DFT results

Formula, Symmetry, Case, Method, Remark, Result, experimental value
titanium(IV) oxide(B), -, uniaxial strain ε = -0.5% along [010], GGA-PBEsol, -, "elastic strain energy 0.226 meV per atom; σ (uniaxial, tension positive) -1.217 GPa", -
VSnS3Se, P3m1, -, rVV10, -, E_form -0.57 eV atom⁻¹, -
Cu2Si, P-62m, -, GGA-PBEsol, -, softest optical mode frequency at q = 0 (negative if unstable) 87.76 cm^-1; phonon-limited basal-plane resistivity at 300 K 15.08 μΩ-cm; phonon-limited electrical resistivity ρ_c at 300 K 16.47 μΩ-cm; dimensionless electron–phonon coupling λ_el-ph 0.324; electron mean free path at 300 K 11.23 nm, -
Cd2Fe, Cmcm, fixed FeZn2 cell, r²SCAN, -, softest optical mode frequency at q = 0 (negative if unstable) 65.54 cm^-1, -
CoNi2Ga, P4/mmm, -2% uniaxial strain along [001], PBEsol+DMFT, -, max. long-lived d moment (PM state) 1.248 μB; largest instantaneous d-shell moment m_inst 1.696 μB; mass enhancement m*/m 3.344, -
GaPdFeMn, F-43m, -, HSE, doubtful; without LO-TO splitting, highest Γ-point phonon frequency 243 cm^-1, -
delafossite silver aluminium oxide, R-3m, pressure: 12 GPa, r²SCAN, -, cell length a 2.813 Å; length of lattice vector c 18.12 Å; crystallographic density D_x 6.693 g/cm^3; average nearest-neighbor distance 1.929 Å; shortest center-to-vertex distance in the Ag coordination polyhedron 2.068 Å; first-shell Ag bond distance (max.) 2.068 Å, "AgAlO2 (R-3m) at ambient pressure: a = 2.89, c = 18.27 Å"
AlNiFeTa, F-43m, fixed TaFeIrAl cell, HSE, -, density of electronic states g(E) within roughly 0.2 eV on either side of the Fermi level 0.191 states/eV per atom; spin polarization around the Fermi energy 48.01 %; largest single-site spin moment (m_max) 1.926 μB, -
NbSrP2O8, C2/m, -, SevenNet-0 (machine-learned potential), -, bulk modulus 56 GPa, -
chalcopyrite silver gallium disulfide, -, -1.5% (001) biaxial strain, DD-r2SCANH, -, calculated energy band gap 2.62 eV, unstrained AgGaS2 (I-42d): band gap 2.75 eV (298 K)
CuLiSc2O4, R-3m, 1/1 superlattice, HSE03, -, calculated energy band gap 3.39 eV, -
Sn2S3Te, Pm, -, r2SCAN+D3(BJ), -, softest optical mode frequency at q = 0 (negative if unstable) 65.38 cm^-1, -
NbAg3Se4, P-43m, -, PET-OMat-S (machine-learned potential), -, Voigt–Reuss–Hill shear modulus 9.76 GPa; E_Hill 25.51 GPa; elastic constant C11 45.33 GPa; elastic constant C12 10.26 GPa; elastic constant C44 6.46 GPa; ν_VRH 0.306, -
Nb2TaN3, P-62c, -, GGA-PBEsol, -, E_form -1.34 eV atom⁻¹, -
NbHf3C4, P4/mmm, fixed Hf3ZrC4 cell, GGA-PBEsol, -, phonon-limited basal-plane resistivity at 300 K 26.60 μΩ-cm; phonon-limited electrical resistivity ρ_c at 300 K 18.67 μΩ-cm; dimensionless electron–phonon coupling λ_el-ph 0.504; electron mean free path at 300 K 7.204 nm, -
HfMgF6, Fm-3m, -, r²SCAN, doubtful: two programs disagree under PBEsol, E_form -4.00 eV atom⁻¹, -